First-principles data

crystal & theory & remark & result \\
\hline
β-Ga2O3/β-AlIn0.25Ga0.75O3 on β-AlIn0.25Ga0.75O3(001) & a dielectric-dependent hybrid + SOC & this method failed a lab check: barrier for holes & valence band offset ΔE$_{v}$ (positive if lower in β-AlIn$_{0.25}$Ga$_{0.75}$O$_{3}$) 0.135 eV \\
AlSb/Zn$_{0.5}$Cd$_{0.1875}$Mg$_{0.3125}$Te heterojunction, (110) orientation, at the in-plane lattice constant of AlSb & HSE06 + SOC & - & valence band offset ΔE$_{v}$ (positive if lower in Zn$_{0.5}$Cd$_{0.1875}$Mg$_{0.3125}$Te) 0.576 eV; computed E$_{g}$(AlSb) 1.54 eV; computed E$_{g}$(Zn$_{0.5}$Cd$_{0.1875}$Mg$_{0.3125}$Te) 2.06 eV \\
MgSe$_{1-x}$Te$_{x}$ (x = 0.5625)/InP$_{1-x}$Sb$_{x}$ (x = 0.4375) heterojunction, (110) orientation, at the in-plane lattice constant of InAs & HSE06 + SOC & - & valence band offset ΔE$_{v}$ (positive if lower in InP$_{0.5625}$Sb$_{0.4375}$) -1.27 eV; computed E$_{g}$(MgSe$_{0.4375}$Te$_{0.5625}$) 2.85 eV; computed E$_{g}$(InP$_{0.5625}$Sb$_{0.4375}$) 0.540 eV \\
β-AlGaO$_{3}$/β-Al$_{x}$In$_{1-x}$GaO$_{3}$ (x = 0.75) heterojunction, (001) orientation, at the in-plane lattice constant of β-Ga$_{2}$O$_{3}$ & a dielectric-dependent hybrid + SOC & this method failed a lab check: barrier for holes & valence band offset ΔE$_{v}$ (positive if lower in β-Al$_{0.75}$In$_{0.25}$GaO$_{3}$) -0.0637 eV \\
LaInO$_{3}$/KTa$_{x}$Nb$_{1-x}$O$_{3}$ (x = 0.75) heterojunction, (001) orientation, at the in-plane lattice constant of PrScO$_{3}$ & a dielectric-dependent hybrid + SOC & - & valence band offset ΔE$_{v}$ (positive if lower in KTa$_{0.75}$Nb$_{0.25}$O$_{3}$) 0.0517 eV; computed E$_{g}$(LaInO$_{3}$) 4.90 eV; computed E$_{g}$(KTa$_{0.75}$Nb$_{0.25}$O$_{3}$) 3.36 eV \\
Mg0.375Zn0.625O/ZnO on Cd0.125Zn0.875O(10−10) & HSE06 + SOC & this method failed a lab check: barrier for holes & valence band offset ΔE$_{v}$ (positive if lower in ZnO) -0.317 eV \\
In$_{0.125}$Al$_{0.5625}$Ga$_{0.3125}$N/In$_{x}$Ga$_{1-x}$N (x = 0.1875) heterojunction, (0001) orientation, at the in-plane lattice constant of ZnO & HSE06 + SOC & this method failed a lab check: barrier for holes & valence band offset ΔE$_{v}$ (positive if lower in In$_{0.1875}$Ga$_{0.8125}$N) -0.459 eV \\
In$_{x}$Al$_{1-x}$P (x = 0.1875)/MgS$_{1-x}$Se$_{x}$ (x = 0.1875) heterojunction, (110) orientation, at the in-plane lattice constant of GaAs & HSE06 + SOC & - & valence band offset ΔE$_{v}$ (positive if lower in MgS$_{0.8125}$Se$_{0.1875}$) 1.59 eV; computed E$_{g}$(In$_{0.1875}$Al$_{0.8125}$P) 2.14 eV; computed E$_{g}$(MgS$_{0.8125}$Se$_{0.1875}$) 4.12 eV \\
β-(Al$_{x}$Ga$_{1-x}$)$_{2}$O$_{3}$ (x = 0.625)/β-AlGaO$_{3}$ heterojunction, (−201) orientation, at the in-plane lattice constant of β-AlGaO$_{3}$ & a dielectric-dependent hybrid + SOC & this method failed a lab check: barrier for holes & valence band offset ΔE$_{v}$ (positive if lower in β-AlGaO$_{3}$) -0.0984 eV \\
In$_{x}$Al$_{1-x}$P (x = 0.875)/MgS$_{1-x}$Te$_{x}$ (x = 0.1875) heterojunction, (110) orientation, at the in-plane lattice constant of InP & HSE06 + SOC & - & valence band offset ΔE$_{v}$ (positive if lower in MgS$_{0.8125}$Te$_{0.1875}$) 0.814 eV; computed E$_{g}$(In$_{0.875}$Al$_{0.125}$P) 1.54 eV; computed E$_{g}$(MgS$_{0.8125}$Te$_{0.1875}$) 3.04 eV \\
Al$_{x}$Ga$_{1-x}$As (x = 0.4375)/Zn$_{0.6875}$Mg$_{0.3125}$S$_{0.5625}$Se$_{0.4375}$ heterojunction, (110) orientation, at the in-plane lattice constant of Ge & HSE06 + SOC & - & valence band offset ΔE$_{v}$ (positive if lower in Zn$_{0.6875}$Mg$_{0.3125}$S$_{0.5625}$Se$_{0.4375}$) 1.34 eV; computed E$_{g}$(Al$_{0.4375}$Ga$_{0.5625}$As) 1.92 eV; computed E$_{g}$(Zn$_{0.6875}$Mg$_{0.3125}$S$_{0.5625}$Se$_{0.4375}$) 2.92 eV \\
KNb$_{x}$Sb$_{1-x}$O$_{3}$ (x = 0.75)/LaGaO$_{3}$ heterojunction, (001) orientation, at the in-plane lattice constant of KTaO$_{3}$ & a dielectric-dependent hybrid + SOC & - & valence band offset ΔE$_{v}$ (positive if lower in LaGaO$_{3}$) -0.197 eV; computed E$_{g}$(KNb$_{0.75}$Sb$_{0.25}$O$_{3}$) 3.19 eV; computed E$_{g}$(LaGaO$_{3}$) 5.46 eV \\
β-AlGaO$_{3}$/β-Al$_{x}$In$_{1-x}$GaO$_{3}$ (x = 0.75) heterojunction, (010) orientation, at the in-plane lattice constant of β-AlGaO$_{3}$ & a dielectric-dependent hybrid + SOC & this method failed a lab check: barrier for holes & valence band offset ΔE$_{v}$ (positive if lower in β-Al$_{0.75}$In$_{0.25}$GaO$_{3}$) -0.0868 eV \\
Al0.5625Ga0.4375N/AlN on AlN(0001) & HSE06 + SOC & this method failed a lab check: barrier for holes & valence band offset ΔE$_{v}$ (positive if lower in AlN) 0.361 eV \\
Al$_{x}$Ga$_{1-x}$N (x = 0.1875)/In$_{0.0625}$Al$_{0.375}$Ga$_{0.5625}$N heterojunction, (10−10) orientation, at the in-plane lattice constant of Al$_{0.1875}$Ga$_{0.8125}$N & HSE06 + SOC & this method failed a lab check: barrier for holes & valence band offset ΔE$_{v}$ (positive if lower in In$_{0.0625}$Al$_{0.375}$Ga$_{0.5625}$N) 0.0459 eV \\
PbZrO$_{3}$/La$_{x}$Y$_{1-x}$ScO$_{3}$ (x = 0.5) heterojunction, (001) orientation, at the in-plane lattice constant of LaScO$_{3}$ & a dielectric-dependent hybrid + SOC & - & valence band offset ΔE$_{v}$ (positive if lower in La$_{0.5}$Y$_{0.5}$ScO$_{3}$) 0.805 eV; computed E$_{g}$(PbZrO$_{3}$) 3.41 eV; computed E$_{g}$(La$_{0.5}$Y$_{0.5}$ScO$_{3}$) 6.18 eV \\
Na$_{x}$Ag$_{1-x}$NbO$_{3}$ (x = 0.5)/BaTiO$_{3}$ heterojunction, (001) orientation, at the in-plane lattice constant of K$_{0.5}$Ag$_{0.5}$NbO$_{3}$ & a dielectric-dependent hybrid + SOC & - & valence band offset ΔE$_{v}$ (positive if lower in BaTiO$_{3}$) 0.296 eV; computed E$_{g}$(Na$_{0.5}$Ag$_{0.5}$NbO$_{3}$) 2.60 eV; computed E$_{g}$(BaTiO$_{3}$) 3.20 eV \\
In$_{0.1875}$Al$_{0.25}$Ga$_{0.5625}$N/In$_{x}$Al$_{1-x}$N (x = 0.125) heterojunction, (0001) orientation, at the in-plane lattice constant of GaN & HSE06 + SOC & this method failed a lab check: barrier for holes & valence band offset ΔE$_{v}$ (positive if lower in In$_{0.125}$Al$_{0.875}$N) 0.434 eV \\
ZnSe/Si$_{1-x}$Ge$_{x}$ (x = 0.96875) heterojunction, (110) orientation, at the in-plane lattice constant of GaAs & HSE06 + SOC & - & valence band offset ΔE$_{v}$ (positive if lower in Si$_{0.03125}$Ge$_{0.96875}$) -1.56 eV; computed E$_{g}$(ZnSe) 2.32 eV; computed E$_{g}$(Si$_{0.03125}$Ge$_{0.96875}$) 0.720 eV \\
SrSn$_{x}$Ti$_{1-x}$O$_{3}$ (x = 0.25)/Sr$_{0.5}$Pb$_{0.5}$Sn$_{0.25}$Ti$_{0.75}$O$_{3}$ heterojunction, (001) orientation, at the in-plane lattice constant of KTaO$_{3}$ & a dielectric-dependent hybrid + SOC & - & valence band offset ΔE$_{v}$ (positive if lower in Sr$_{0.5}$Pb$_{0.5}$Sn$_{0.25}$Ti$_{0.75}$O$_{3}$) -0.721 eV; computed E$_{g}$(SrSn$_{0.25}$Ti$_{0.75}$O$_{3}$) 3.74 eV; computed E$_{g}$(Sr$_{0.5}$Pb$_{0.5}$Sn$_{0.25}$Ti$_{0.75}$O$_{3}$) 2.86 eV \\
β-(Al$_{x}$Ga$_{1-x}$)$_{2}$O$_{3}$ (x = 0.75)/β-(Al$_{x}$Ga$_{1-x}$)$_{2}$O$_{3}$ (x = 0.625) heterojunction, (010) orientation, at the in-plane lattice constant of β-AlGaO$_{3}$ & a dielectric-dependent hybrid + SOC & this method failed a lab check: barrier for holes & valence band offset ΔE$_{v}$ (positive if lower in β-Al$_{1.25}$Ga$_{0.75}$O$_{3}$) -0.0726 eV \\
Ba0.5Sr0.5ZrO3/LaScO3 on Ba0.5Sr0.5Zr0.5Sn0.5O3(001) & a dielectric-dependent hybrid + SOC & - & valence band offset ΔE$_{v}$ (positive if lower in LaScO$_{3}$) -0.457 eV; computed E$_{g}$(Ba$_{0.5}$Sr$_{0.5}$ZrO$_{3}$) 5.49 eV; computed E$_{g}$(LaScO$_{3}$) 6.06 eV \\
Si$_{0.15625}$Ge$_{0.71875}$Sn$_{0.125}$/Si$_{1-x}$Ge$_{x}$ (x = 0.71875) heterojunction, (001) orientation, at the in-plane lattice constant of Ge & HSE06 + SOC & - & valence band offset ΔE$_{v}$ (positive if lower in Si$_{0.28125}$Ge$_{0.71875}$) 0.279 eV; computed E$_{g}$(Si$_{0.28125}$Ge$_{0.71875}$) 0.774 eV \\
Ba0.5Sr0.5HfO3/La0.5Bi0.5In0.5Y0.5O3 on La0.5Bi0.5In0.5Y0.5O3(001) & a dielectric-dependent hybrid + SOC & - & valence band offset ΔE$_{v}$ (positive if lower in La$_{0.5}$Bi$_{0.5}$In$_{0.5}$Y$_{0.5}$O$_{3}$) -0.950 eV; computed E$_{g}$(Ba$_{0.5}$Sr$_{0.5}$HfO$_{3}$) 5.97 eV; computed E$_{g}$(La$_{0.5}$Bi$_{0.5}$In$_{0.5}$Y$_{0.5}$O$_{3}$) 4.21 eV \\